Calculated properties

aminated monoclinic HfO2(001), with 3.8 bridging NH2 and 3.8 bridging OH per nm², then modified (added HF: 0.9 per nm²), recoil ejection of Hf(NH3) from the surface, kick along the outward normal to the group Hf(NH3) as a whole, which has 5 Hf-O and 1 Hf-F bonds to the surface and whose Hf lies 2.72 Å below the highest atom, 1.06 nm² cell at 0 K | DFT-r2SCAN | mean hafnium-oxygen bond length to the surface before the kick: 2.14 angstrom | bond length d_Hf–F to the substrate before the impulse: 2.12 angstrom | Hf–N distance inside the group before the recoil kick: 2.36 angstrom | pre-kick mean N-H bond length in the group: 1.02 angstrom | total Bader charge of the group before recoil: 2.72 e | pre-kick Bader charge of the kicked Hf: 2.65 e
(101) surface of α-cristobalite SiO₂ with 4.9 Q³ silanols/nm², band of the Si-O stretch of OH bonded to Si (mixed with the motion of the slab's own bonds; bend of OH bonded to Si; the higher in wavenumber of 2 such; 5 modes per cell) at the reacting site after the step O-H* + HfCp2Cl2 → O-Hf(C5H5)2Cl* + HCl, 1.6 nm² surface cell | DFT-PBEsol (remark: such values missed their lab check in r2SCAN+rVV10; the product may have lower forms) | intensity-weighted average harmonic wavenumber: 944 cm^-1
H:Si(100)-2×1 with both atoms of every dimer singly terminated, reaction Si-H* + Sn(iPr)(NMe2)3 → Si-Sn(iPr)(NMe2)2* + HNMe2 (ligand exchange on a hydrogen-ended surface), cell area 1.18 nm² | rev-vdW-DF2//r2SCAN+rVV10 (remark: not checked against measurements; includes a rearrangement after desorption) | overall kinetic barrier (largest E_later − E_earlier over all pairs of states, counting desorption): 0.30 eV